{"formula": "GaCd2AgS4", "sg": "Pm, No. 6", "xc": "HSE06", "remark": "doubtful: it includes the strain energy of another functional's geometry", "formation energy [eV/atom]": -0.59}